| Formula | Theory | min. Au-Au interatomic distance, d$_{min}$ [Å] |
|---|---|---|
| the Σ3 (110)/(114)[1-10] asymmetric tilt grain boundary in fcc Au | r2SCAN | 2.80 |